Computed values

According to HISS, Mg on Al's site next to interstitial H in wurtzite AlN (P63mc) (net spin 1 μB at charge -1 and 0 μB at charge -2) (remark: one charge is never the lowest (negative U); the pair isn't bound at some charges; this method missed its lab check) has a transition level above valence band (-1/-2) of 3.29 eV and a transition level below conduction band (-1/-2) of 3.33 eV. At the DFT (r2SCAN) level, an In-on-As antisite in CuAu-I ordered InGaAs2 (ordered phase of the alloy, minimum-energy defect configuration at each q) (remark: the spin is unsure; one charge would lose its carrier to a band; not checked against measurements) shows a transition level above valence band (+2/+1) of -0.13 eV, a pressure coefficient of the transition level's height above the valence band (+2/+1) of -26 meV/GPa and a pressure coefficient of the transition level's depth below the conduction band (+2/+1) of 122 meV/GPa. At the DD-RSH-CAM level, a substitutional Ag impurity at the Al site in Al7BN8 (Cm, #8) (ordered-alloy cell, site 4b, N coordination number 4, mean interatomic distance to these N atoms 1.90 Å) (remark: less sure for a partly filled d or f shell) shows a transition level above valence band (-1/-2) of 2.65 eV and a transition level below conduction band (-1/-2) of 3.24 eV. According to HSEsol, the complex formed by a substitutional Zn impurity at the Cu site and a substitutional Zn impurity at the Cu site in cuprite copper(I) oxide (charge-state-specific ground-state geometry) (remark: the pair may not be bound; not checked against measurements) has a transition level above valence band (+2/+1) of 0.74 eV, a pressure coefficient of the transition level's height above the valence band (+2/+1) of 9 meV/GPa and a pressure coefficient of the transition level's depth below the conduction band (+2/+1) of 14 meV/GPa. At the hybrid DFT (HSE06) level, a substitutional C impurity at the Al site in corundum (aluminum oxide) (total magnetic moment 2 μB for q = +3 and 1 μB for q = +2) shows a transition level above valence band (+3/+2) of 0.27 eV and a transition level below conduction band (+3/+2) of 7.85 eV. At the hybrid DFT (HSE06) level, Pb on W's site in free-standing monolayer 2H-WSe2 (remark: a charge is only barely stable; such values missed their lab check) shows a transition level above valence band (-1/-2) of 1.94 eV, a transition level below conduction band (-1/-2) of 0.14 eV and a transition level relative to the vacuum level (-1/-2) of -3.54 eV. At the HISS level, the complex formed by an interstitial H atom and a substitutional N impurity at the O site in InGaZnO4 (IGZO) (P2/m, #10) (ordered cation arrangement, at the O site with 2 Ga and 2 Zn nearest neighbours, mean distance 2.03 Å, net magnetization 1 μB in charge state +1 and 0 μB in charge state 0, metastable structure in charge state 0) (remark: one charge is never the lowest (negative U); the pair isn't bound at some charges; this method missed its lab check) shows a transition level above valence band (+1/0) of 2.04 eV and a transition level below conduction band (+1/0) of 2.00 eV. At the HISS level, P on C's site next to a vacancy of C in 4H-SiC (P63mc) (on the quasi-cubic site of C and the quasi-cubic site of C, net spin 0 μB at charge +3 and 1 μB at charge +2) (remark: the pair isn't bound at some charges; this method missed its lab check) shows a transition level above valence band (+3/+2) of 1.25 eV and a transition level below conduction band (+3/+2) of 2.43 eV. At the DD-r²SCAN level, a substitutional Ag impurity at the Si site in zinc-blende SiGe (F-43m, #216) (ordered alloy, total magnetic moment 1 μB for q = 0 and 2 μB for q = -1) (remark: the spin is unsure) shows a transition level above valence band (0/-1) of 0.49 eV and a transition level below conduction band (0/-1) of 0.61 eV. According to r²SCAN+rVV10 on r²SCAN geometries, a single W atom inserted into an amorphous SiCN:H network with 21 at.% H (energetically preferred site of each cell, arithmetic mean over cells) (remark: not checked against measurements; the glass is a bond-switching model; the guest binds to a flaw of the glass in some cells) has a transition level above valence band (+3/+2) of 0.11 eV, a transition level above valence band (+2/+1) of 0.30 eV and a transition level above valence band (+1/0) of 0.80 eV. According to dielectric-dependent range-separated hybrid r²SCAN, 1T-SnSe2 (monolayer, free-standing), defect: V_Sn (remark: the same atoms are lower as another defect; such values missed their lab check) has a transition level above valence band (+2/0) of 0.92 eV, a transition level below conduction band (+2/0) of 1.44 eV and a transition level relative to the vacuum level (+2/0) of -6.12 eV. According to DD-PBE0 on r²SCAN geometries, an Ga atom inserted into amorphous ZrO2 (energetically preferred site of each cell, arithmetic mean over cells) (remark: not checked against measurements; a learned potential made the glass; a charge between them is left out, as it didn't stay on the guest) has a transition level above valence band (+3/+1) of 3.97 eV. According to r²SCAN with HSE06 band edges, a substitutional Sc impurity at the Ti site in rutile titanium dioxide (P42/mnm, #136) (remark: less sure for a partly filled d or f shell; the host's gap is unsure; set by a bond between the host's own atoms, which hardly bind the guest; this method missed its lab check) has a transition level above valence band (+1/-1) of 0.14 eV. At the r²SCAN with HSE06 band edges level, a substitutional Ag impurity at the La site in cubic lanthana (substitutional on Wyckoff letter d (multiplicity 24), surrounded by 6 oxygen atoms averaging 2.45 Å away) (remark: less sure for a partly filled d or f shell; r2SCAN misplaces the host's 4f levels; a charge may not be stable; an unsure finite-size correction; the host's gap may be too narrow) shows a transition level above valence band (-2/-4) of 4.63 eV and a transition level below conduction band (-2/-4) of 0.29 eV. At the DD-RSH-CAM level, a substitutional Li impurity at the Si site in Si2CN4 (silicon carbodiimide nitride) (Aea2, #41) shows a transition level above valence band (-2/-3) of 3.55 eV and a transition level below conduction band (-2/-3) of 3.90 eV. According to hybrid DFT (HSE06), an interstitial Pd atom in ferroelectric strontium bismuth tantalate (remark: a lower state may be missing; less sure for a partly filled d or f shell; the host's gap is unsure; this method missed its lab check) has a transition level above valence band (+2/+1) of 2.38 eV, a transition level below conduction band (+2/+1) of 1.38 eV, a transition level above valence band (+1/0) of 2.66 eV and a transition level below conduction band (+1/0) of 1.10 eV. At the hybrid DFT (HSE06) level, a substitutional P impurity at the O site in rhombohedral BTO (R3m, #160) (remark: the host's gap is unsure; not checked against measurements) shows a transition level above valence band (+5/+3) of 2.64 eV, a transition level below conduction band (+5/+3) of 1.52 eV, a transition level above valence band (+3/-1) of 2.86 eV and a transition level below conduction band (+3/-1) of 1.30 eV. At the r²SCAN with HSE06 band edges level, an interstitial Pd atom in ferroelectric lithium niobate (remark: a lower state may be missing; less sure for a partly filled d or f shell; the host's gap is unsure; the guest may have taken a host atom's site) shows a transition level above valence band (+2/0) of 3.41 eV and a transition level below conduction band (+2/0) of 1.62 eV. At the DD-r²SCAN level, the complex formed by a substitutional Mg impurity at the Ga site and a substitutional B impurity at the Ga site in wurtzite gallium nitride (P63mc, #186) (charge-state-specific ground-state geometry) (remark: not checked against measurements) shows a transition level above valence band (0/-1) of 0.93 eV, a pressure coefficient of the transition level's height above the valence band (0/-1) of -41 meV/GPa and a pressure coefficient of the transition level's depth below the conduction band (0/-1) of 78 meV/GPa. At the hybrid DFT (HSE06) level, a substitutional Sc impurity at the Sn site in rutile tin dioxide (charge-state-specific ground-state geometry) (remark: not checked against measurements) shows a transition level above valence band (0/-1) of 0.58 eV, a pressure coefficient of the transition level's height above the valence band (0/-1) of -5 meV/GPa and a pressure coefficient of the transition level's depth below the conduction band (0/-1) of 60 meV/GPa. At the HISS level, interstitial H in 2H-WS2 (P63/mmc) (net spin 0 μB at charge +1 and 1 μB at charge 0, in a metastable form at charge +1) (remark: this method missed its lab check) shows a transition level above valence band (+1/0) of 1.02 eV and a transition level below conduction band (+1/0) of 0.63 eV. According to DD-r²SCAN, the complex formed by a substitutional Y impurity at the Hf site and a substitutional N impurity at the O site in m-hafnia (charge-state-specific ground-state geometry) (remark: not checked against measurements) has a transition level above valence band (+4/+3) of 0.89 eV, a pressure coefficient of the transition level's height above the valence band (+4/+3) of -18 meV/GPa and a pressure coefficient of the transition level's depth below the conduction band (+4/+3) of 26 meV/GPa. According to r²SCAN with HSE06 band edges, a substitutional C impurity at the Zn site in MgZn3Se4 (P-43m, #215) (ordered phase of the alloy) (remark: a charge may not be stable; the host's gap may be too narrow) has a transition level above valence band (-1/-2) of 2.44 eV, a transition level below conduction band (-1/-2) of 0.20 eV, a transition level above valence band (-2/-3) of 2.60 eV and a transition level below conduction band (-2/-3) of 0.04 eV. At the hybrid DFT (HSE06) level, Ti on Al's site in luzonite Ga3AlAs4 (P-43m) (an ordered alloy) (remark: less sure for a partly filled d or f shell; this method missed its lab check) shows a transition level above valence band (+1/0) of 0.41 eV, a transition level below conduction band (+1/0) of 1.27 eV, a transition level above valence band (0/-1) of 1.29 eV and a transition level below conduction band (0/-1) of 0.38 eV. According to hybrid DFT (HSE06), a substitutional Rh impurity at the Dy site in Dy2O3 (dysprosia) (Ia-3, #206) (at the 8a Wyckoff position with 6 O nearest neighbours, average distance 2.28 Å) (remark: less sure for a partly filled d or f shell; the host's gap may be too narrow) has a transition level above valence band (+2/+1) of 0.90 eV, a transition level below conduction band (+2/+1) of 4.57 eV, a transition level above valence band (+1/0) of 1.78 eV, a transition level below conduction band (+1/0) of 3.68 eV, a transition level above valence band (0/-1) of 3.88 eV and a transition level below conduction band (0/-1) of 1.58 eV. At the hybrid DFT (HSE06) level, an interstitial Cr atom in Ge4SeS3 (P-1, #2) (ordered phase of the alloy) (remark: a lower state may be missing; a less sure level; less sure for a partly filled d or f shell; a charge may not be stable; this method missed its lab check) shows a transition level above valence band (+3/+2) of 0.18 eV and a transition level below conduction band (+3/+2) of 1.45 eV. At the DD-r²SCAN level, the complex formed by a N-site vacancy and a substitutional B impurity at the Si site in β-silicon nitride (P63/m, #176) (3-fold Si-coordinated N site, mean distance 1.73 Å, total magnetic moment 1 μB for q = -1 and 0 μB for q = -2) (remark: one charge is never the lowest (negative U); the pair isn't bound at some charges) shows a transition level above valence band (-1/-2) of 5.23 eV and a transition level below conduction band (-1/-2) of 1.72 eV. According to DFT (r2SCAN), a-In-Zn-O (In:Zn = 1:3) containing an O_i defect (site hosting a peroxo group at defect charge 0, one O having Zn neighbors at 1.98 and 2.00 Å, its partner Zn at 1.99 Å and In at 2.14 Å) (remark: a learned potential made the glass; not checked against measurements, and a related check on crystals missed; one site in one model; includes a lasting rearrangement of the glass) has a transition level above valence band (0/-2) of 0.57 eV. According to DFT (r2SCAN), a substitutional Ge impurity at the Y site in C-type yttria (6-fold O-coordinated Y site, mean distance 2.28 Å, total magnetic moment 0 μB for q = +1 and 1 μB for q = 0) (remark: one charge is never the lowest (negative U); this method missed its lab check) has a transition level above valence band (+1/0) of 3.42 eV and a transition level below conduction band (+1/0) of 1.25 eV. At the hybrid DFT (HSE06) level, Li on Al's site in YAG (Y3Al5O12) (Ia-3d) (on the 24d site with 4 O neighbours at a mean 1.77 Å) (remark: the host's gap may be too narrow) shows a transition level above valence band (+3/+1) of 0.66 eV, a transition level below conduction band (+3/+1) of 5.63 eV, a transition level above valence band (+1/-2) of 1.62 eV and a transition level below conduction band (+1/-2) of 4.66 eV. According to hybrid DFT (HSE06), Si on Hf's site next to a vacancy of Hf in HfSiO4 (I41/amd) (in its lowest form at each charge) (remark: not checked against measurements) has a transition level above valence band (0/-1) of 1.24 eV, a pressure coefficient of the transition level's height above the valence band (0/-1) of 8 meV/GPa and a pressure coefficient of the transition level's depth below the conduction band (0/-1) of 16 meV/GPa. According to G0W0 from r²SCAN + r²SCAN+rVV10 relaxation energies, a substitutional Bi impurity at the Ga site in GaAlSb2 (P-4m2, #115) (ordered phase of the alloy) (remark: spin-orbit coupling matters here, and is left out; a charge may not be stable; not converged with the cell's size; not checked against measurements) has a transition level above valence band (+2/+1) of 0.10 eV.